formula & case & theory & remark & +2/+1 trap level above the In0.5Ga0.5As valence band edge [eV] \\
\hline
regular As-As bond with added 2 H near the interface of Al2O3 on As-terminated In0.5Ga0.5As(001) & 1.2 Å inside the In0.5Ga0.5As from interface 1, where its top As-terminated (001) surface meets Al2O3 & TASK & one site in one model; a metastable level in HSE06; includes a wider rearrangement of the stack; the same calculation in HSE06 missed its lab check & 0.61 \\